At the r2SCAN level, PbSnSi$_4$Ge$_6$ in Pm ((010) biaxial strain, ε$_∥$ = -4.5%, ε$_⊥$ = 0) shows an E(ε) − E(0) of 61.51 meV per atom and a ⟨σ$_∥$⟩ (tension positive) of -9.738 GPa.
At the PET-OMat-S (machine-learned potential) level, Sc$_5$Lu$_3$S in P$\bar{6}$2m shows a lowest optical-branch frequency at the BZ center (negative for an imaginary mode) of 60.37 cm⁻¹.
At the PBEsol level, ordered W$_{0.5}$Mo$_{0.5}$O$_3$ in Cmm2 (remark: doubtful) shows a hole effective mass (harmonic mean over directions) of 1.674 m_e.
According to PBEsol, Cu in Fm$\bar{3}$m (ε_[110] = +0.8%, uniaxial) has a mass density of 9.314 g cm⁻³, an average nearest-neighbour interatomic distance of 2.517 angstrom, a shortest Cu nearest-neighbour distance of 2.517 angstrom, a maximum first-shell bond length around copper of 2.539 angstrom and an average transverse strain of -0.272 %. When unstrained Cu (Fm-3m) is measured, the density is 8900 kg/m³ (300 K).
At the rev-vdW-DF2 level, ZnPbS$_2$ in R$\bar{3}$m ((0001) in-plane biaxial strain of -4.5%) shows a conduction-band effective mass of 0.18 m_e.
At the PBE level, MgCa$_3$F$_8$ in Cmmm ((010) in-plane biaxial strain of -3%) shows a computed energy band gap of 6.62 eV.
According to MACE-MPA-0 (machine-learned potential), CuMnSb in I-4m2 (+0.75% biaxial strain in the (110) plane) has a V/N of 19.2 A^3/atom.
At the r2SCAN+rVV10 level, PtTe2 in P-3m1 (+2% biaxial strain in the (10-10) plane, other dimensions held) (remark: doubtful) shows an average Fermi velocity of 5.295 10⁵ m/s.